Calculated properties

[CHGNet 0.3.0 (machine-learned potential)] MgIn2SnAs4 (I-42m), +1.5% biaxial strain in the (001) plane, other dimensions held (remark: without LO-TO splitting): top optical phonon = 214 cm-1
[r2SCAN] Tl2AgRbBrCl3 (Pm) (remark: without LO-TO splitting): top optical phonon = 201 cm-1
[PBEsol] HfRb2Br6 (Fm-3m) (remark: without LO-TO splitting): top optical phonon = 203 cm-1
[r2SCAN] CdMgSSe (P3m1), biaxially strained by +1% in the (0001) plane (remark: without LO-TO splitting): top optical phonon = 329 cm-1
[r2SCAN] TlRbTeSe4 (Cm), with the lattice vectors of KTlTeSe4 (remark: without LO-TO splitting): top optical phonon = 258 cm-1
[r2SCAN] LaOBr (P4/nmm), at 1 GPa (remark: without LO-TO splitting): top optical phonon = 452 cm-1
[HSE06] AlWNbTi (P4mm), under 7.5 GPa (remark: without LO-TO splitting): top optical phonon = 336 cm-1
[PBEsol] Zn4BaGeSi2 (P4/mmm) (remark: without LO-TO splitting): top optical phonon = 356 cm-1
[PET-MAD-S 1.6 (machine-learned potential)] Ru3MoTaTi (P3m1) (remark: without LO-TO splitting): top optical phonon = 224 cm-1
[SevenNet-l3i5 (machine-learned potential)] cubic cadmium selenide (F-43m) (remark: without LO-TO splitting): top optical phonon = 162 cm-1; vs experiment: zone-centre TO phonon 169 cm⁻¹ (zincblende, 300 K)
[PBEsol] cobalt disilicide (I4/mcm), under 6 GPa (remark: without LO-TO splitting): top optical phonon = 460 cm-1
[PBEsol] AgLaCdCa (P4mm) (remark: without LO-TO splitting): top optical phonon = 163 cm-1